Q: What does ωB97M-V//ωB97X-D3(BJ) give for the gas-phase dissociative ionization e⁻ + SbH2(OtBu) → SbH2⁺ + OtBu + 2 e⁻ (remark: not checked against measurements)?
A: The thermodynamic threshold energy at 0 K is 11.33 eV.

Q: What does CCSD(T)//ωB97X-D3(BJ) give for the gas-phase dissociative electron attachment e⁻ + SiCpF3 → SiF3⁻ + Cp (remark: not checked against measurements)?
A: The thermodynamic threshold energy at 0 K is 1.17 eV.

Task: estimate the PBE0-D3(BJ)//ωB97X-D3(BJ) result for the gas-phase ion-pair formation e⁻ + TeMe(NHtBu) → TeMe⁻ + NHtBu⁺ (rearranged) + e⁻ (remark: not checked against measurements).
Answer: thermodynamic threshold energy at 0 K 5.31 eV

Task: estimate the B2GP-PLYP-D3(BJ)//ωB97X-D3(BJ) result for the gas-phase dissociative electron attachment e⁻ + NbF5(SMe2) → NbF5⁻ + Me2S (remark: not checked against measurements).
Answer: thermodynamic threshold energy at 0 K -0.88 eV

Task: estimate the ωB97M-V//ωB97X-D3(BJ) result for the gas-phase ion-pair formation e⁻ + SiF3(NMe2) → SiF3⁻ + NMe2⁺ (rearranged) + e⁻ (remark: not checked against measurements).
Answer: thermodynamic threshold energy at 0 K 7.79 eV

Q: What does B2GP-PLYP-D3(BJ)//ωB97X-D3(BJ) give for gas-phase electron-impact loss of the hmds ligand as a rearranged cation from HfCl₃(hmds), leaving neutral HfCl₃ with 2 e⁻ in the final state (hmds: bis(trimethylsilyl)amido) (remark: not checked against measurements)?
A: The thermodynamic threshold energy at 0 K is 10.83 eV.

Task: estimate the B2GP-PLYP-D3(BJ)//ωB97X-D3(BJ) result for the gas-phase ion-pair formation e⁻ + PMe2(NiPr2) → PMe2⁻ + NiPr2⁺ (rearranged) + e⁻ (remark: not checked against measurements).
Answer: thermodynamic threshold energy at 0 K 6.96 eV

Task: estimate the PBE0-D3(BJ)//ωB97X-D3(BJ) result for the gas-phase dissociative ionization e⁻ + NbPhF4 → NbF4 + Ph⁺ + 2 e⁻ (remark: not checked against measurements).
Answer: thermodynamic threshold energy at 0 K 10.99 eV

Task: estimate the B2GP-PLYP-D3(BJ)//ωB97X-D3(BJ) result for the gas-phase dissociative electron attachment e⁻ + VCl3(OtBu) → VCl2(OtBu)⁻ + Cl (remark: not checked against measurements).
Answer: thermodynamic threshold energy at 0 K 1.47 eV

Q: What does B2GP-PLYP-D3(BJ)//ωB97X-D3(BJ) give for gas-phase formation of a rearranged OAc⁺ ion via e⁻ + Y(OAc)₃ → Y(OAc)₂ + OAc⁺ + 2e⁻ (remark: not checked against measurements)?
A: The thermodynamic threshold energy at 0 K is 13.81 eV.

Q: What does CCSD(T)//ωB97X-D3(BJ) give for the gas-phase dissociative electron attachment e⁻ + Mg(iPr)2 → Mg(iPr)⁻ + iPr (remark: not checked against measurements)?
A: The thermodynamic threshold energy at 0 K is 1.17 eV.

Q: What does PBE0-D3(BJ)//ωB97X-D3(BJ) give for the gas-phase dissociative ionization e⁻ + Co(CO)2(NO)(NMe3) → Co(CO)2(NMe3)⁺ + NO + 2 e⁻ (remark: not checked against measurements)?
A: The thermodynamic threshold energy at 0 K is 7.72 eV.

Task: estimate the PBE0-D3(BJ)//ωB97X-D3(BJ) result for the gas-phase ion-pair formation e⁻ + TeMe(SMe) → TeMe⁻ + SMe⁺ (rearranged) + e⁻ (remark: not checked against measurements).
Answer: thermodynamic threshold energy at 0 K 8.56 eV

Task: estimate the B2GP-PLYP-D3(BJ)//ωB97X-D3(BJ) result for the gas-phase dissociative electron attachment e⁻ + SeMePh → SePh⁻ + CH3 (remark: not checked against measurements).
Answer: thermodynamic threshold energy at 0 K 0.24 eV

Q: What does CCSD(T)//ωB97X-D3(BJ) give for the gas-phase dissociative ionization e⁻ + Ru(dmae) → Ru + dmae⁺ (rearranged) + 2 e⁻ (dmae: 2-dimethylaminoethoxo) (remark: not checked against measurements; a ground state's spin is unsure; spin-contaminated; an atom's spin-orbit lowering may be too small)?
A: The thermodynamic threshold energy at 0 K is 8.03 eV.

Task: estimate the ωB97M-V//ωB97X-D3(BJ) result for the gas-phase ion-pair formation e⁻ + Pd(OH)(hfac) → Pd(OH)⁺ + hfac⁻ + e⁻ (hfac: hexafluoroacetylacetonato) (remark: not checked against measurements).
Answer: thermodynamic threshold energy at 0 K 7.79 eV

Q: What does B2GP-PLYP-D3(BJ)//ωB97X-D3(BJ) give for the gas-phase ion-pair formation e⁻ + Ti(SiMe3)(OMe)3 → Ti(OMe)3⁺ + SiMe3⁻ + e⁻ (remark: not checked against measurements)?
A: The thermodynamic threshold energy at 0 K is 7.83 eV.

Task: estimate the PBE0-D3(BJ)//ωB97X-D3(BJ) result for the gas-phase ion-pair formation e⁻ + ScCp2(SH) → ScCp(SH)⁺ + Cp⁻ + e⁻ (remark: not checked against measurements).
Answer: thermodynamic threshold energy at 0 K 8.44 eV

Task: estimate the r2SCAN-D4//ωB97X-D3(BJ) result for the gas-phase ion-pair formation e⁻ + MoO2(NMe2) → MoO2⁻ + NMe2⁺ (rearranged) + e⁻ (remark: not checked against measurements).
Answer: thermodynamic threshold energy at 0 K 7.80 eV

Q: What does PBE0-D3(BJ)//ωB97X-D3(BJ) give for the gas-phase dissociative ionization e⁻ + AlCl2(hmds) → AlCl(hmds)⁺ (rearranged) + Cl + 2 e⁻ (hmds: bis(trimethylsilyl)amido) (remark: not checked against measurements)?
A: The thermodynamic threshold energy at 0 K is 10.96 eV.

Q: What does r2SCAN-D4//ωB97X-D3(BJ) give for the gas-phase dissociative electron attachment e⁻ + La(NH2)(NMe2)2 → La(NMe2)2⁻ + NH2 (remark: not checked against measurements)?
A: The thermodynamic threshold energy at 0 K is 3.33 eV.

Q: What does ωB97M-V//ωB97X-D3(BJ) give for the gas-phase dissociative ionization e⁻ + Co(EtCp)F → CoF + EtCp⁺ + 2 e⁻ (remark: not checked against measurements; a ground state's spin is unsure; spin-contaminated)?
A: The thermodynamic threshold energy at 0 K is 11.41 eV.

Task: estimate the r2SCAN-D4//ωB97X-D3(BJ) result for the gas-phase dissociative ionization e⁻ + SeCl(NMe2) → SeCl + NMe2⁺ (rearranged) + 2 e⁻ (remark: not checked against measurements).
Answer: thermodynamic threshold energy at 0 K 8.17 eV

Q: What does CCSD(T)//ωB97X-D3(BJ) give for the gas-phase dissociative electron attachment e⁻ + ZrH(vinyl)3 → Zr(vinyl)3 + H⁻ (remark: not checked against measurements)?
A: The thermodynamic threshold energy at 0 K is 2.29 eV.